First-principles data

At the PBEsol level, Y4In2O9 (Cm) (remark: doubtful: the cell and its end members may not have kept one structure) shows a mixing energy relative to Y2O3 and In2O3 in the C2/m structure of 31.88 meV atom⁻¹.

According to HSE06, InYO3 (No. 8) (remark: doubtful: it includes the strain energy of another functional's geometry) has a mixing energy relative to Y2O3 and In2O3 in the C2/m structure of 11.54 meV atom⁻¹.